DFT results

8H-ZnS [P63mc], +1.2% biaxial strain in the (11-20) plane by DFT-HSE06 => unit-cell parameter a 3.859 Å, lattice constant c 25.36 Å, calculated density 3.998 g cm⁻³, mean nearest-neighbour (NN) spacing 2.356 Å, shortest bond length from Zn to its first coordination sphere 2.355 Å, maximum distance from Zn to its first-shell neighbors 2.369 Å [expt.: unstrained ZnS (8H, P63mc): a = 3.82, c = 24.96 Å; unstrained ZnS (phase not stated): density = 4.04 g/cm³]